DFT results

* monoclinic zirconia [P2₁/c], external pressure of 3 GPa: PBEsol first-shell O bond distance (max.) 2.221 Å, ΔV/V_0 -1.937 %
* cristobalite-like boron phosphate: r2SCAN (remark: doubtful) first-shell O bond distance (max.) 1.527 Å